- low-density a-InGaZnO4 model with ρ = 5.24 g·cm⁻³, In atom (bonded to 5 O; 3.69 Å from the defect) at an O vacancy (charge +2; the missing O was bonded to 1 In and 2 Ga; nearest metals Ga at 1.9 Å, Ga at 2.2 Å, In at 2.7 Å, Ga at 3.2 Å and Zn at 3.5 Å): LAK on r²SCAN geometries (remark: such values missed their lab check, which had only other elements; a learned potential made the glass) ¹¹⁵In quadrupole coupling C_Q (eQV_zz/h) 169 MHz